When silicon substituted for one aluminum atom 2.7 Å beneath the aluminum-terminated (110) surface of gamma TiAl (indexed on the four-atom unit cell) is calculated with r2SCAN+rVV10 on rescaled rev-vdW-DF2 geometries (remark: the same calculation in rev-vdW-DF2 missed its lab check on pure metals; the slab may have a lower magnetic state), the substitution energy of Si for Al relative to bulk Si and bulk Al is -0.29 eV and the segregation energy relative to the equivalent site 5.5 Å below the surface (negative if this site is favored) is 0.08 eV.
When a free-standing 3.07 nm thick (111) film of cubic CoSi<sub>2</sub> (Fm-3m) (30-atomic-layer slab, both surfaces Si-terminated, unrelaxed spacing of 0.77 Å to the subsurface Co layer, T = 300 K, transport along [1-21]) is calculated with PBEsol on rescaled r2SCAN geometries (remark: not checked against measurements), the ballistic conductance per unit width G/W is 30.2 G₀/nm, the ballistic conductance per unit area is 0.762 ×10¹⁵ S/m², the ballistic conductance per area normalized to the bulk value is 0.931 and the conductivity relative to bulk at the same constant relaxation time is 0.765.
When a free-standing (011) film of 8 cation layers cut from polar orthorhombic (Pca21) HfO2 (polar axis c, with 1 × (OH⁻ added on the positive face and H⁺ added on the negative face) per 37 Å² cell) is calculated with r2SCAN+rVV10 (remark: not checked against measurements), the ⟨q<sub>Bader</sub>⟩ of cations in cation layer 7 (numbered from the surface that P points to) is 2.67 e and the ⟨q<sub>Bader</sub>⟩ of cations in cation layer 8 (numbered from the surface that P points to) is 2.61 e.
We ran rev-vdW-DF2 on r2SCAN+rVV10 geometries on single Cr atom on freestanding 1T-HfSe<sub>2</sub> monolayer with one Se vacancy in the top Se layer (remark: the same calculation in r2SCAN+rVV10 missed its lab check) and found that its binding energy at the global-minimum site with respect to the free atom, positive if bound is 2.33 eV and its energy of the most strongly bound site measured from the adatom state on the pristine sheet is 0.10 eV.
When the 8-formula-unit perovskite CaTiO<sub>3</sub> cell containing 2 Ta in place of Ti and 1 vacant Ca site (most stable arrangement identified, P1 cell fully relaxed at 0 GPa) is calculated with HSE06 on r2SCAN+rVV10 geometries (remark: not checked against measurements), the theoretical bandgap is 4.01 eV.
We ran B2GP-PLYP-D3(BJ)//ωB97X-D3(BJ) on the gas-phase ion-pair formation e⁻ + (CH2SiH2)2 → C2H7Si2⁺ (SMILES [CH]1[SiH2]C[SiH2]1) (rearranged) + H⁻ + e⁻ (parent molecule: 1,3-disilacyclobutane) (remark: not checked against measurements) and found that its thermodynamic threshold energy at 0 K is 10.08 eV.
When Zn on Si's site next to Zn on Si's site in diamond cubic Si (Fd-3m) (charge -1, spin 1/2, about C2h symmetry, nucleus: Si with 4 Si at 2.34 to 2.36 Å, 2.34 Å from the atom with the most spin, mean of 4 alike) is calculated with PBEsol on HSE06 geometries (remark: probably depends on the cell's size; the isotropic part lacks core polarization), the isotropic part of the ²⁹Si hyperfine tensor is -0.51 MHz and the silicon-29 dipolar hyperfine coupling constant (A∥ − A<sub>iso</sub>)/2 is -2.14 MHz.
We ran ωB97M-V/C-PCM//B3LYP-D4 on Si nitride Si-N bond cleavage by OH⁻ (Si(OH)<sub>3</sub>-NHSiH<sub>3</sub> cluster, aqueous phase) (1 M etchant, 3 more waters treated explicitly, associative channel) (remark: this method missed its lab check) and found that its G(reactant complex) − G(separated reactants) at 25 °C is -13.4 kJ mol⁻¹, its Gibbs free energy change at 25 °C from the separated reactants to transition state 1 (Si-O bond-forming step) is 33.9 kJ mol⁻¹, its free-energy difference at 25 °C (first intermediate, an adduct, minus separated reactants) is 4.6 kJ mol⁻¹, its TS2 free energy referenced to the free reactants (H-transfer step, T = 25 °C) is 45.4 kJ mol⁻¹, its ΔG of the second intermediate vs. separated reactants (adduct, 25 °C) is 32.8 kJ mol⁻¹ and its ΔG(TS3, Si–N cleavage) vs. separated reactants at 25 °C is 29.8 kJ mol⁻¹.
When wurtzite Al0.67Sc0.33N with Y on 16.7% of the cation sites (stress-free, one quasi-random Al24Sc16Y8N48 cell) is calculated with r2SCAN+rVV10 (remark: the same calculation in HSE06 missed its lab check), the theoretical bandgap (counting any defect levels) is 3.12 eV.
We ran LAK + Landauer transport on the Σ19 (532)[-111] symmetric tilt grain boundary in bcc Ta (remark: the same calculation in r2SCAN missed its lab check; may depend on the cell's size) and found that its RA is 0.715 fΩ m², its mean electron reflectivity is 54.0 % and its Landauer conductance per unit area is 0.7555 ×10¹⁵ S/m².
We ran r2SCAN with HSE06 band edges + a polaron self-interaction correction on Li on Ga's site in beta-Ga2O3 (C2/m) (on the 4i site with 4 O neighbours at a mean 1.85 Å, with chemical potentials relative to the elements of 0 eV for Li and 0 eV for Ga) (remark: a lower state may be missing; not checked against measurements) and found that its defect formation energy ΔH<sub>D</sub>,q (q = -1, E<sub>F</sub> = E<sub>V</sub>) is 5.56 eV.
We ran dielectric-dependent range-separated hybrid r2SCAN on Pt interstitial within a freestanding 2H-MoS<sub>2</sub> monolayer and found that its highest accessible stable charge state q is 2 e and its minimum stable charge state is -1 e.
When Pca2₁ HfO<sub>2</sub> with 6.25% B on cation sites, compensated by vacancies on 1.56% of O sites (no applied stress, one SQS realization with cell contents Hf<sub>30</sub>B<sub>2</sub>O<sub>63</sub>) is calculated with HSE06, the average clamped static dielectric constant is 20.7, the κ along the long axis a (static, fixed strain) is 18.0, the low-frequency dielectric constant along [010], clamped cell is 21.5 and the ε<sub>33</sub>^S (static, polar axis c) is 22.5.
When the gas-phase dissociative electron attachment e⁻ + Fe(acac) → Fe⁻ + acac (acac: acetylacetonato) is calculated with B2GP-PLYP-D3(BJ)//ωB97X-D3(BJ) (remark: not checked against measurements; a ground state's spin is unsure), the thermodynamic threshold energy at 0 K is 3.40 eV.
We ran r2SCAN with HSE06 band edges on the fluorine interstitial in rhombohedral Pb<sub>2</sub>ZrTiO<sub>6</sub> (R3m) (remark: a lower state may be missing; a further charge may be stable) and found that its lowest thermodynamically stable charge state is -1 e.
We ran rev-vdW-DF2 on Ta(NH)Br adsorbed on (10-11)-oriented ε-TaN terminated by nitrogen atoms (remark: this method missed its lab check) and found that its E<sub>form</sub> using solid Ta and HBr, NH<sub>3</sub> and H<sub>2</sub> gases as references is -3.34 eV.
When a free-standing 0.85 nm diameter [110] nanowire of cubic CoAl (Pm-3m) (20-atom Al<sub>10</sub>Co<sub>10</sub> repeat unit) is calculated with RPBE on rescaled PBEsol geometries, the electronic density of states at the Fermi energy, N(E<sub>F</sub>) is 0.855 states/(eV atom).
We ran r2SCAN+SOC + Boltzmann transport with a constant mean free path on tetragonal SrNi<sub>2</sub>Ge<sub>2</sub> (I4/mmm) (structure optimized with r2SCAN) (remark: the same calculation in r2SCAN missed its lab check) and found that its 295 K ordinary Hall coeff. (low field, B along a, − for electrons, + for holes) is 0.168 ×10⁻¹⁰ m³/C, its ordinary Hall coefficient R<sub>0</sub> in the low-field limit (T = 295 K, H ∥ c, negative for electrons) is 0.439 ×10⁻¹⁰ m³/C and its direction-averaged ordinary low-field Hall coefficient R<sub>H</sub> at 295 K (negative for electrons) is 0.259 ×10⁻¹⁰ m³/C.
We ran vdW-DF2 on SiH2(NHtBu)2 adsorbed on bare Co(0001) (coverage 0.68 per nm², intact) (remark: the same calculation in r2SCAN+rVV10 missed its lab check; at best metastable, as a reacted form is lower in r2SCAN+rVV10) and found that its energy of adsorption, negative when adsorption is favorable is -1.18 eV.
When F trapped at a vacancy in cubic Mo (Im-3m) (fluorine with 5 Mo in its first coordination shell) is calculated with r2SCAN (remark: not checked against measurements), the ZPE-uncorrected E<sub>bind</sub>(F_i–vacancy) with attraction taken as positive is 3.47 eV and the binding energy E<sub>b</sub> between the vacancy and the F interstitial (zero-point vibrations included, positive if binding is favourable) is 3.51 eV.
We ran HSE06 on a Zn atom (bonded to 4 O at 1.88 to 2.13 Å; 0.3 Å into the amorphous InGaZn4O7 from the interface) in a stack of non-crystalline Al<sub>2</sub>O<sub>3</sub> layer over a non-crystalline InGaZn<sub>4</sub>O<sub>7</sub> underlayer (remark: one small model of the interface) and found that its Zn IAO charge (ground state) is 1.51 e.
We ran r2SCAN-D4//ωB97X-D3(BJ) on the reactant complex of the gas-phase abstraction Mo(PhEt)2 + H → Mo(cyclo[C(CHCH3)CHCHCHCHCH])(PhEt) + H2 (doublet; PhEt: ethylbenzene) (remark: not checked against measurements) and found that its enthalpy at 298 K with respect to the infinitely separated reactants is -6.8 kJ mol⁻¹.
We ran PBEsol + non-self-consistent spin-orbit coupling on rescaled r2SCAN geometries on a free-standing 0.42 nm thick (110) film of cubic IrAl (Pm-3m) (2 ML, T = 300 K, I ∥ [1-10]) (remark: not checked against measurements) and found that its ballistic conductance per unit width G/W is 6.21 G₀/nm, its ballistic conductance per unit area is 1.14 ×10¹⁵ S/m², its ballistic conductance per area normalized to the bulk value is 3.71 and its conductivity relative to bulk at the same constant relaxation time is 2.48.
When H on O's site in a stack of orthorhombic Hf0.5Zr0.5O2 between W(001) electrodes with 6.0 more O per nm² (distance to the outermost electrode plane 1.2 Å, interface 1, neighbours: 1 W, 2 Zr, sheet density 7.5×10¹³ cm⁻²) is calculated with PBEsol (remark: one site in one model; the defect moves or rebonds away from this site; includes another atom's leaving its site; includes a wider rearrangement of the stack; not checked against measurements), the E<sub>form</sub> (E<sub>F</sub> = electrode Fermi level, μ referenced to molecular H<sub>2</sub> and O<sub>2</sub>) is 3.25 eV.
When a scandium dopant on an indium site in bixbyite In<sub>2</sub>O<sub>3</sub> (at the In site with 6 O neighbors (average distance 2.19 Å), spin moment 1 μB in the +1 charge state and 0 μB in the 0 charge state) is calculated with DD-r2SCAN (remark: the host also self-traps holes; from an extrapolated curve; such barriers missed their lab check, and real ones can be far lower), the classical hole capture barrier at charge 0 from the configuration coordinate diagram is 0.02 eV and the Marcus activation energy for hole capture by the defect in charge state 0 is 0.04 eV.
We ran r2SCAN-D4/SMD//B3LYP-D4 with no outer waters and a literature proton hydration energy on the ionization equilibrium [GaCl<sub>2</sub>(H<sub>2</sub>O)<sub>4</sub>]⁺ ⇌ H⁺ + [GaCl<sub>2</sub>(OH)(H<sub>2</sub>O)<sub>2</sub>] + H<sub>2</sub>O in aqueous media (remark: the same calculation in ωB97M-V/SMD missed its lab check; the method's mean absolute error on like measurements is 4.0 log units) and found that its −log₁₀ K<sub>a</sub> (T = 25 °C) is 0.0.
We ran HSE06 on an adatom of F on free-standing monolayer 1T-HfSe2 and found that its preferred charge state when the Fermi level lies at the middle of the band gap is -1 e, its highest accessible stable charge state q is 0.00 e and its minimum stable charge state is -1 e.
We ran rev-vdW-DF2//r2SCAN+rVV10 on the reaction O-H* + Hf(NEtMe)4 → O-Hf(NEtMe)3* + HNEtMe (first ligand exchange) on α-Al<sub>2</sub>O<sub>3</sub>(0001), hydroxylated, 15.3 bridging OH groups/nm² (1.37 nm² slab cell) (remark: not checked against measurements; other bonds change too) and found that its reaction energy after desorption of the gaseous product, relative to the separated reactants is -1.56 eV.
We ran ωB97M-V//ωB97X-D3(BJ) on the gas-phase dissociation BCl2(Me-amd)⁺ → BCl2 + Me-amd⁺ (rearranged) (Me-amd: N,N'-dimethylacetamidinato) (remark: not checked against measurements) and found that its energy change on dissociation at 0 K is 5.26 eV.
When gaseous Mn(MeCp)(CO)3 (name: tricarbonyl(methylcyclopentadienyl)manganese) is calculated with r2SCAN-D4//ωB97X-D3(BJ) (remark: not checked against measurements; the double hybrid and the other functionals disagree), the VIE is 7.97 eV.
We ran harmonic transition-state theory on r2SCAN+rVV10//rev-vdW-DF2 on the splitting of CH<sub>2</sub>CH* into CH<sub>2</sub>* and CH* on the RuAl(100) surface with aluminum as the outermost layer (remark: the same calculation in rev-vdW-DF2 missed its lab check on barriers) and found that its log₁₀ of the forward rate constant k<sub>f</sub> (s⁻¹) at 200 °C is -8.9, its log₁₀ of the forward rate constant k<sub>f</sub> (s⁻¹) at 300 °C is -5.3, its log₁₀ of the forward rate constant k<sub>f</sub> (s⁻¹) at 400 °C is -2.8 and its log10 of the site-normalized backward rate constant in s⁻¹ at unit coverages, 300 °C is 1.8.
When P2 adsorbed on the (110) facet of Al<sub>3</sub>Ta with Al as the terminating layer is calculated with rev-vdW-DF2 (remark: this method missed its lab check), the formation energy (reference species: PH<sub>3</sub>(g), H<sub>2</sub>(g)) is -2.08 eV.